DFT results

Q: What does PBE0-D3(BJ) give for the gas-phase reaction HfHCl3 → HfHCl2 + Cl?
A: The Hf-Cl distance to the leaving ligand in the reactant is 2.302 Å, the total Wiberg-Mayer bond order to the leaving ligand is 1.09, the relaxed force constant of the bond that breaks is 259 N/m, the Bader charge on the leaving ligand in the reactant is -0.62 e and the electronic dissociation energy to unrelaxed fragments is 546 kJ/mol.

Task: estimate the PBE0-D3(BJ) result for the gas-phase reaction HfCl2(NMe2)2 → HfCl(NMe2)2 + Cl.
Answer: Hf-Cl distance to the leaving ligand in the reactant 2.362 Å, total Wiberg-Mayer bond order to the leaving ligand 0.91, relaxed force constant of the bond that breaks 212 N/m, Bader charge on the leaving ligand in the reactant -0.69 e and electronic dissociation energy to unrelaxed fragments 547 kJ/mol

Task: estimate the PBE0-D3(BJ) result for the gas-phase reaction HfCl2 → HfCl + Cl.
Answer: Hf-Cl distance to the leaving ligand in the reactant 2.312 Å, total Wiberg-Mayer bond order to the leaving ligand 1.02, relaxed force constant of the bond that breaks 233 N/m, Bader charge on the leaving ligand in the reactant -0.69 e and electronic dissociation energy to unrelaxed fragments 527 kJ/mol

Task: estimate the PBE0-D3(BJ) result for the gas-phase reaction HfCl → Hf + Cl (remark: spin-orbit coupling is treated only roughly).
Answer: Hf-Cl distance to the leaving ligand in the reactant 2.286 Å, total Wiberg-Mayer bond order to the leaving ligand 1.22, relaxed force constant of the bond that breaks 249 N/m, Bader charge on the leaving ligand in the reactant -0.64 e and electronic dissociation energy to unrelaxed fragments 489 kJ/mol

Task: estimate the PBE0-D3(BJ) result for the gas-phase reaction HfCl2(OH)2 → HfCl(OH)2 + Cl.
Answer: Hf-Cl distance to the leaving ligand in the reactant 2.341 Å, total Wiberg-Mayer bond order to the leaving ligand 0.96, relaxed force constant of the bond that breaks 234 N/m, Bader charge on the leaving ligand in the reactant -0.66 e and electronic dissociation energy to unrelaxed fragments 535 kJ/mol